crystal & space group & case & functional & remark & result \\
\hline
AcOH & R-3m & - & HSE06 & - & theoretical E_gap 4.44 eV \\
Ti2Co & Fd-3m & point defect Mg_Ti (6-fold site), 1/16 substitution & r2SCAN & - & mean density of states in a window of roughly ±0.4 eV centred on E_F 1.098 states/eV per atom \\
Sc6P2Te3S & P-1 & point defect N_P, 1/6 substitution & LDA & - & mean density of states in a window of roughly ±0.4 eV centred on E_F 0.450 states/eV per atom \\
YRuIn3 & Pm-3m & neutral point defect Ru_In (14-fold site), 30-atom supercell & r2SCAN & - & mean outward relaxation of the nearest neighbours around the defect -0.091 Å; largest host-atom relaxation distance 0.377 Å \\
TiNi5 & Cmmm & - & SevenNet-l3i5 (machine-learned potential) & without LO-TO splitting & maximum zone-center phonon frequency (no LO-TO splitting) 272 cm⁻¹ \\
Sr3ZnIn & Cmcm & - & PBEsol & without LO-TO splitting & maximum zone-center phonon frequency (no LO-TO splitting) 126 cm⁻¹ \\
Cd2Hg2STe3 & R3m & (11-20)-oriented surface, t_film = 11.2 Å & PBEsol & - & E_surf 0.18 J/m^2 \\
FeZn & P4/mmm & (110)-oriented surface, t_film = 10.7 Å & r2SCAN & - & magnetization M 1.29 Bohr magnetons per atom \\
YbCr2Si2 & I4/mmm & (100)-oriented surface, t_film = 3.7 Å & PBEsol+SOC & - & E_surf 2.00 J/m^2 \\
La3GaO & P4/mmm & (110)-oriented surface, t_film = 10.7 Å & HSE06 & - & mean density of states in a window of roughly ±0.2 eV centred on E_F 0.733 states/eV per atom \\
YbAg2Si2 & I4/mmm & (100)-oriented surface, t_film = 8.3 Å & r2SCAN & - & E_surf 1.29 J/m^2 \\
ScTaCr4 & F-43m & Zr substituting for Sc, 1 in 4 & mBEEF & - & mean density of states in a window of roughly ±0.4 eV centred on E_F 0.641 states/eV per atom \\
CsRbInBr5 & Pmmm & - & PET-MAD-S 1.6 (machine-learned potential) & - & E_form -1.67 eV atom⁻¹ \\
ZrTiTaGe2 & Cmmm & - & PET-OMat-S (machine-learned potential) & - & polycrystalline shear wave velocity 3.141 km s⁻¹; elastic Debye temperature θ_D 400.1 K \\
CsMgH3 & R-3m & point defect O_H (site 1 of 2), doped with 11.1% oxygen & r2SCAN & - & total spin moment per cell 1 μB; largest atomic spin magnetic moment 0.288 μB \\
Zr3SSe5 & P3m1 & neutral point defect Vac_S, 36 atoms per supercell, pure elements as reference & SevenNet-l3i5+D3(BJ) (machine-learned potential) & - & E_form 3.49 eV \\